| Crystal | Space group | Case | Method | Remark | Result | experiment |
|---|---|---|---|---|---|---|
| Co6Fe3Al2In | Immm | - | DFT (r2SCAN) | - | net magnetic moment μ 1.3 μB per atom | - |
| TaNb3AsP3 | Cm | (001) plane strained biaxially by -3% | TPSS | - | DOS near E_F (about ±0.2 eV) 0.135 states/eV per atom | - |
| CaTa2Sb2O11 | Cm | - | DFT (PBEsol) | - | E_form -2.2 eV per atom | - |
| HgInAs | C2/m | under uniaxial strain of -1.2% in the [001] direction | DFT (PBEsol) | doubtful | strain energy E_s 0.614 meV/atom | - |
| CO2 | Pbcn | 3 GPa | r²SCAN+D3(BJ) | - | conduction-band effective mass 0.76 mₑ | - |
| C10H4Cl2N2S | P-1 | 1.5 GPa | GW (G₀W₀@r²SCAN) | - | calculated direct band gap 3.154 eV | - |
| Hf3TiO2 | C2/m | - | hybrid DFT (HSE06) | - | DOS near E_F (about ±0.4 eV) 0.258 states/eV per atom | - |
| CdSiP2 | I-42d | - | OFR2 | - | volume 21 Å3/atom | - |
| ramsdellite TiO2 | Pnma | +3% uniaxial strain along [010], other dimensions held | mBEEF | - | calculated band-gap energy 2.9 eV | unstrained TiO2 (anatase, I41/amd): band gap 3.18 eV |
| ZrCrP | Pnma | - | r²SCAN+rVV10 | - | DOS near E_F (about ±0.4 eV) 0.407 states/eV per atom; maximum spin magnetic moment on a single atom 2.690 μ_B | - |
| Ta5WNb6 | Immm | - | DFT (PBEsol) | - | E_form 0.0 eV per atom | - |
| PtCuAl | Imma | - | MACE-MPA-0 (machine-learned potential) | - | E_form -0.4 eV per atom | - |